Calculations on tetragonal SnGeO2 [P4/nmm, no. 129] (uniaxially strained by -1% along [100]) with rVV10 yield an atomic volume of 16.8 Å³ per atom.

With rVV10, we obtain for monoclinic In3GaTeSe2S [Cm, no. 8] an atomic volume of 30.4 Å³ per atom.

With r2SCAN meta-GGA, we obtain for monoclinic Zr2AlSi2 [C2/c, no. 15] an atomic volume of 17.0 Å³ per atom.

Calculations on tetragonal Mg4GeSe5 [I4/m, no. 87] (under biaxial strain of +0.5% in the (001) plane) with TPSS yield an atomic volume of 21.3 Å³ per atom.

With AM05, we obtain for cubic TiPdCuIn [F-43m, no. 216] an atomic volume of 15.5 Å³ per atom.

Calculations on monoclinic Ca2Pb3O8 [C2/m, no. 12] (at 15 GPa) with PET-OMAD-S (machine-learned potential) yield an atomic volume of 13.5 Å³ per atom.

Calculations on trigonal Fe2Si [P-3m1, no. 164] with DFT (PBEsol) yield an atomic volume of 10.4 Å³ per atom.

With r²SCAN+SOC, we obtain for orthorhombic NbWMo2Si8 [Pmmm, no. 47] an atomic volume of 13.7 Å³ per atom.

Calculations on tetragonal ZnLa2 [P4/mmm, no. 123] with AM05 yield an atomic volume of 28.4 Å³ per atom.

Calculations on trigonal MgYAl4 [P-3m1, no. 164] with DFT (PBEsol) yield an atomic volume of 19.1 Å³ per atom.

Calculations on Al7P5Sb2 [R3m] with GFN1-xTB (tight binding) yield an atomic volume of 22.3 Å³ per atom.

With r²SCAN+SOC, we obtain for tetragonal Y2ZrP3 [I4/mmm, no. 139] (under biaxial strain of -0.5% in the (001) plane) an atomic volume of 21.0 Å³ per atom.

With PET-MAD-S 1.6 (machine-learned potential), we obtain for Na2LiOCl [P4/mmm] an atomic volume of 15.5 Å³ per atom.

With DFT (PBEsol), we obtain for monoclinic AlIn3P2Sb2 [Cm, no. 8] an atomic volume of 28.1 Å³ per atom.

With DFT (PBEsol), we obtain for tetragonal Ga5PAs4 [I-4m2, no. 119] (under biaxial strain of -1.6% in the (001) plane) an atomic volume of 21.7 Å³ per atom.

Calculations on MgFePt2 [P4/mmm] with DFT (PBEsol) (remark: doubtful: it relaxed to a cell whose proportions differ from the given one's by over 8%) yield an atomic volume of 14.4 Å³ per atom.